Computed values

formula	space group	system	theory	remark	result
tetragonal strontium titanium oxide	I4/mcm, no. 140	titanium-site manganese, charge -1, spin 2, about C1 symmetry, nucleus: O with 1 Ti at 1.83 Å, 1 Mn at 2.09 Å and 4 Sr at 2.65 to 2.82 Å, 2.09 Å from the atom with the most spin, mean of 2 alike	PBEsol on HSE06 geometries	some of the distortion may be the host's own	¹⁷O A_iso -16.5 MHz; anisotropic part b of the ¹⁷O hyperfine interaction (A∥ = a_iso + 2b) -1.87 MHz; ¹⁷O CQ -0.41 MHz; atomic spin population (Voronoi partitioning) 0.072 electrons
Ir interstitial in a-Y2O3	-	in the 0 charge state, mean over the most stable site of each cell	DD-PBE0 on r2SCAN geometries	not checked against measurements; a learned potential made the glass	incorporation energy relative to an isolated Ir atom -3.80 eV
β-Ga2O3	C2/m	Li on Ga's site next to interstitial H, charge +1, spin 1, on the Ga site with 4 O at a mean 1.84 Å, about Cs symmetry, nucleus: Ga with 4 O at 1.83 to 1.86 Å, 3.26 Å from the atom with the most spin, mean of 2 alike	DD-PBE0 on HSE06 geometries	-	⁶⁹Ga quadrupole coupling constant 17.7 MHz; atomic spin population (Voronoi partitioning) -0.002 electrons
reaction CH4* → CH3* + H* on Ru(10-15) precovered with 7.4 CH3 per nm²	-	1.35 nm² of surface per periodic cell	RPBE//rev-vdW-DF2	the reactant is unbound in this method, so this means little	activation energy (Ea) relative to the adsorbed reactant state 1.54 eV
reaction Ru(Me-amd)2(CO)2* → Ru(CH3NC(CH3)NCH2)(Me-amd)(CO)2* + H* on Al-terminated RuAl(100) precovered with 4.3 C2H5 per nm²	-	1.61 nm² cell, Me-amd: N,N'-dimethylacetamidinate	rev-vdW-DF2	this method missed its lab check on clean surfaces' barriers	activation energy (Ea) relative to the adsorbed reactant state 1.51 eV; apparent activation energy relative to the gas-phase reactant 0.57 eV
single Na atom on unsupported pristine trigonal-prismatic (1H) monolayer WSe2 at 6% equibiaxial tensile strain	-	adsorbed state, relaxed	r2SCAN+rVV10	this method missed its lab check	d⊥ from the sheet mid-plane 3.60 Å
amorphous indium gallium oxide with an atomic In:Ga ratio of 2:1	-	Ga atom (bonded to 4 O; 2.80 Å from the defect) at interstitial H (charge -1; as a hydroxyl; nearest metals In at 2.6 Å, In at 2.6 Å, Ga at 2.8 Å, Ga at 2.9 Å and In at 2.9 Å)	LAK on r2SCAN geometries	such values missed their lab check; a learned potential made the glass; it may ionize in a larger cell; metals trap two of the electrons, and in HSE06 such forms are almost never as stable as charge +1; includes a lasting rearrangement of the glass	gallium-71 quadrupolar coupling C_Q -11.8 MHz
zinc-blende Si0.5Ge0.5	-	manganese interstitial, an ordered alloy, charge +1, spin 2, about C3v symmetry, nucleus: Si with 1 Mn at 2.40 Å and 4 Ge at 2.40 to 2.47 Å, 2.4 Å from the atom with the most spin	HSE06	the isotropic part lacks core polarization	eigenvalue of A(²⁹Si) closest to zero 16.3 MHz; ²⁹Si A-tensor principal component of second-largest magnitude 16.3 MHz; ²⁹Si A-tensor eigenvalue of greatest magnitude 20.4 MHz